gas-phase dissociation Hf(MeCp)(NMe2)3 → Hf(NMe2)3 + MeCp / PBE0-D3(BJ)//ωB97X-D3(BJ) (remark: not checked against measurements) / 0 K bond dissociation energy: 4.16 eV
bare W(110), methoxo(methyl)bis(methylcyclopentadienyl)hafnium adsorbed on a full inhibitor layer of trimethoxy(propyl)silane (bound by Si(nPr)(OMe)3 → SiC5H13O2* + CH2O* + ½ H2; 2.0 per nm²), less one molecule per cell,, 1.48 nm² cell / transition-state theory on r2SCAN+rVV10 (remark: not checked against measurements; the reference layer relaxed to a lower form; with estimated vibrations) / Arrhenius desorption activation energy of the intact molecule at 250 °C: 2.08 eV / log10(ν_des / s⁻¹) for desorption of the intact molecule at 250 °C: 22.1 / log10 of the first-order rate constant for molecular desorption in s⁻¹ at 150 °C: -2.7 / log10 of the first-order rate constant for molecular desorption in s⁻¹ at 250 °C: 2.0 / log10 of the first-order rate constant for molecular desorption in s⁻¹ at 350 °C: 5.2
F⁻ + RuO3F⁺ ion-pair channel of gas-phase RuO3F2 under electron impact / PBE0-D3(BJ)//ωB97X-D3(BJ) (remark: not checked against measurements; the double hybrid and the other functionals disagree) / reaction threshold energy from thermochemistry at 0 K: 8.94 eV
amorphous InGaZnO4 of low density (4.75 g/cm³), O atom (bonded to 2 In and 1 Ga; 3.35 Å from the defect) at interstitial H (charge +1; as a hydroxyl; nearest metals In at 2.6 Å, In at 2.6 Å, In at 3.0 Å, Ga at 3.0 Å and Zn at 3.3 Å) / r2SCAN (remark: not checked against measurements; a learned potential made the glass; without the cell's charged background, about 0.2 eV higher per unit of positive charge; with the core hole its sign may differ) / initial-state contribution to the O 1s binding energy shift from the average over O atoms in the defect-free film: 0.30 eV / O 1s BE shift (initial state only, same atom, defective minus pristine): 0.12 eV
ring-C6 adsorbed on Si-terminated CoSi2(111), ring-C6: a ring of bare carbon atoms / rev-vdW-DF2 / q_ads (Bader): -2.64 e / work function change upon adsorption at one adsorbate per 1.12 nm²: 0.06 eV / ω_max of the adsorbate (harmonic): 1291 cm-1
rock-salt MgO, Mg-site Sb (Sb_Mg), in the growth that favours it most, with chemical potentials relative to the elements of 0 eV for Sb and -3.47 eV for Mg / r2SCAN with HSE06 band edges (remark: an unsure finite-size correction; not checked against measurements) / defect formation energy at the valence band maximum (q = +3): -5.79 eV / defect formation energy at the valence band maximum (q = +2): -2.56 eV
elementary step cyclo[C(CC)CCH(O)CHCHCH]* → cyclo[C(CC)CCH(O)CCHCH]* + H* on the Mo(111) surface / optB88-vdW//rev-vdW-DF2 (remark: the same calculation in rev-vdW-DF2 missed its lab check) / forward barrier E_a,fwd, referenced to the adsorbed reactant: 1.51 eV
bare Cu(111), reaction SiMe3(NHSiMe3) → C6H18NSi2* + H* (by C-H scission; SiMe3(NHSiMe3) = hexamethyldisilazane), 0.88 nm² cell / RPBE//r2SCAN+rVV10 (remark: not checked against measurements) / E(adsorbed products) − E(separated reactants): 1.64 eV
polar orthorhombic (Pca21) ZrO2 with Mn on 9.38% of the cation sites and compensating vacancies on 4.69% of the O sites, stress-free, one quasi-random Zr29Mn3O61 cell, uniform polarization reversal through the tetragonal structure / r2SCAN+rVV10 (remark: a more distorted form of the stress-free polar phase is lower; an electronic state is unsure; the tetragonal structure is no minimum here, so the path may pass by others) / mean distance moved by the anions relative to the cations: 0.445 Å / effective anion charge averaged over the switching path: -2.01 e
polar orthorhombic (Pca21) Hf0.5Zr0.5O2 with Ce on 6.25% of the cation sites, clamped to the polar phase's (111) plane at -3% biaxial strain, in its own lowest orientation, one quasi-random Hf15Zr15Ce2O64 cell / LDA (remark: not checked against measurements) / ΔE vs. polar Pca21 film: -0.5 meV per formula unit
180° domain wall of (010) orientation in Hf0.750Ti0.250O2 in its polar orthorhombic Pca2_1 structure, with the tetragonal pattern kept and the polar layers in register, one random arrangement of 216 sites / r2SCAN+rVV10 / unit-cell parameter a in the single-domain state: 5.648 Å / lattice constant b (of a single domain): 4.820 Å / single-domain lattice constant c: 5.117 Å
β-Ga2O3 (C2/m) with F on 2.78% of the O sites (1.6×10²¹ cm⁻³), periodic array of neutral dopants, site beside 3 Ga (1 of them tetrahedral), at the undoped r2SCAN lattice, site symmetry m / r2SCAN (remark: the same calculation in HSE06 missed its lab check; another form is close in energy, and other methods may prefer it) / spin-orbit-induced relative change in m*_opt of the undoped host at equivalent rigid-band electron doping: 0.0 %